DFT results

| Compound | Case | Method | Remark | Overall mean magnitude of the ⁷¹Ga NMR quadrupolar coupling C_Q [MHz] | Mean gallium-71 quadrupolar coupling magnitude C_Q for the 18 atoms with 4 oxygen nearest neighbours [MHz] | Mean gallium-71 quadrupolar coupling magnitude C_Q for the 17 atoms with 5 oxygen nearest neighbours [MHz] |
|---|---|---|---|---|---|---|
| non-crystalline In–Ga–Zn oxide with [In]:[Ga]:[Zn] = 1:2:1 | 36 Ga atoms, defect-free quenched configuration #1 | r2SCAN with semicore states | such values missed their lab check; a learned potential made the glass | 18.6 | 20.6 | 16.3 |